At the r2SCAN+rVV10 level, Tl<sub>2</sub>BaNb<sub>2</sub>O<sub>7</sub> in C2/m shows a V/N of 15 Å^3/atom.
According to r2SCAN meta-GGA, ScHf2AlC in P4/mmm has a V/N of 18 Å^3/atom.
At the r2SCAN meta-GGA level, WFe2Ir in P4/mmm shows a V/N of 13 Å^3/atom.
According to r2SCAN+rVV10, EuICl in Pnma has a V/N of 30 Å^3/atom.